Calculated properties

formula  system  functional  remark  Cu 2p BE shift referenced to the copper-on-gallium defect with charge -2 [eV]  initial-state term of ΔEB(Cu 2p) (reference: Cu on the Ga site, defect charge -2) [eV]  final-state component of the Cu 2p CLS (vs. Cu_Ga with q = -2) [eV]
gallium monoarsenide  copper at the gallium position complexed with hydrogen in an interstitial position (Cu_Ga–H_i), charge -1, atom: Cu with 1 H at 1.72 Å and 3 As at 2.32 Å, part of the defect  r²SCAN ΔSCF  such values missed their lab check, which had only other elements; one k-point can split like atoms by about 0.3 eV  0.64  0.48  0.16